Within vdW-DF3-opt2, nitrogen substituting for boron (N_B) in Pt3CaB (space group P-6m2) (1 in 6) is found to have an electronic density of states near the Fermi level (within about 0.4 eV) of 0.307 states/eV per atom. Within LDA, a neutral native gold interstitial (Au_i) in InAu3Zr4 (space group P4/mmm) (32-atom cell) is found to have an electronic density of states near the Fermi level (within about 0.4 eV) of 0.923 states/eV per atom. Within TASK, gold substituting for titanium (Au_Ti) in Pd2Ti (space group I4/mmm) (11.1% Au) is found to have an electronic density of states near the Fermi level (within about 0.4 eV) of 0.515 states/eV per atom. Niobium substituting for molybdenum (Nb_Mo) in alpha-molybdenum diboride (12.5% Nb) was studied in revTPSS, where its electronic density of states near the Fermi level (within about 0.4 eV) equals 0.479 states/eV per atom. Zinc substituting for copper (Zn_Cu) in In2CuCo (space group P4/mmm) (1 in 8) was studied in r²SCAN, where its electronic density of states near the Fermi level (within about 0.4 eV) equals 0.346 states/eV per atom, its net spin magnetic moment per cell equals 0.000 μ_B and its largest atomic spin magnetic moment equals 1.210 μ_B. La substituting for Ti in rock-salt TiN (space group Fm-3m) (1 in 27) was studied in r²SCAN, where its electronic density of states near the Fermi level (within about 0.4 eV) equals 0.396 states/eV per atom. Ga4AuPd3Ca2 (space group C222) was studied in GGA-PBEsol, where its electronic density of states near the Fermi level (within about 0.4 eV) equals 0.506 states/eV per atom. Within GGA-PBEsol, manganese substituting for titanium (Mn_Ti) (next to 4 Pd and 4 Ti) in ZnPdTi2 (space group F-43m) (1 in 16) is found to have an electronic density of states near the Fermi level (within about 0.4 eV) of 0.875 states/eV per atom, a near-EF spin polarization of 53.94 %, a net spin magnetic moment per cell of 19.03 μ_B and a largest atomic spin magnetic moment of 3.431 μ_B. A neutral iridium antisite on the zinc site (Ir_Zn) in ZnRh6Ir (space group P4/mmm) (32-atom cell) was studied in HSE12s, where its electronic density of states near the Fermi level (within about 0.4 eV) equals 0.668 states/eV per atom. Oxygen substituting for carbon (O_C) (site 1 of 2) in ordered Ge0.5Si5.5C (space group R3m) (1 in 6) was studied in BEEF-vdW, where its electronic density of states near the Fermi level (within about 0.4 eV) equals 0.164 states/eV per atom. Within GGA-PBEsol, a neutral vacancy on the palladium sublattice (V_Pd) (site 1 of 3) in Pd9SrBa2 (space group C2/m) (36-atom cell) (remark: doubtful: it relaxed to a cell whose proportions differ from the given one's by over 8%) is found to have an electronic density of states near the Fermi level (within about 0.4 eV) of 0.686 states/eV per atom. Within MS0, Ge substituting for Si (9-fold site) in ZrTaIr2Si2 (space group P21/m) (1 in 8) is found to have an electronic density of states near the Fermi level (within about 0.4 eV) of 0.459 states/eV per atom. Hafnium substituting for tantalum (Hf_Ta) (site 1 of 2) in 4Hc-tantalum diselenide (1 in 16) was studied in vdW-DF-cx (remark: doubtful: the cells may differ in a second way, such as a distortion that only some of them made, so their differences needn't come from the stated change), where its electronic density of states near the Fermi level (within about 0.4 eV) equals 0.623 states/eV per atom. Within HSE06, zinc substituting for cobalt (Zn_Co) in CoFe3Mn2 (space group P3m1) (1 in 6) is found to have an electronic density of states near the Fermi level (within about 0.4 eV) of 0.250 states/eV per atom, a near-EF spin polarization of -29.25 %, a net spin magnetic moment per cell of 101.2 μ_B and a largest atomic spin magnetic moment of 3.583 μ_B. Within optB88-vdW, bismuth substituting for sulfur (Bi_S) (next to 3 Cr and 1 Ni) in GaNiCr4S8 (space group I-4m2) (1 in 16) is found to have an electronic density of states near the Fermi level (within about 0.4 eV) of 0.438 states/eV per atom, a near-EF spin polarization of 27.52 %, a net spin magnetic moment per cell of 21.07 μ_B and a largest atomic spin magnetic moment of 2.855 μ_B. Ga substituting for Ge in ZrGe (space group Pnma) (1 in 16) was studied in r2SCAN+D3(BJ), where its electronic density of states near the Fermi level (within about 0.4 eV) equals 0.321 states/eV per atom.